Calculated properties

[r2SCAN] C1 Lu1 Sc1 (F-43m), dilute limit of O doping: ΔH_sol(O on C site) = -6.52 eV, solution energy of O on the C site at saturation = 0.33 eV, volume change per O atom substituting for C = -8.0 Å3